α-quartz SiO2 (P3221), S on O's site, charge +1, spin 1/2, about C1 symmetry, nucleus: O with 2 Si at 1.59 to 1.63 Å, 2.87 Å from the atom with the most spin
functional: r2SCAN on HSE06 geometries
remark: in a test radical the isotropic part was over 25% off the all-electron value
isotropic hyperfine interaction with the oxygen-17 nucleus: -7.89 MHz
¹⁷O anisotropic hfi parameter (A∥ − a)/2: -6.46 MHz

monoclinic HfO$_{2}$ (P2$_{1}$/c, #14), iron dopant on a hafnium site (Fe$_{Hf}$), charge +1, spin 5/2, about C1 symmetry, nucleus: O with 1 Fe at 2.21 Å and 2 Hf at 2.21 to 2.25 Å, 2.21 Å from the atom with the most spin
functional: r2SCAN on HSE06 geometries
remark: in a test radical the isotropic part was over 25% off the all-electron value
isotropic hyperfine interaction with the oxygen-17 nucleus: -29.4 MHz
¹⁷O anisotropic hfi parameter (A∥ − a)/2: -22.0 MHz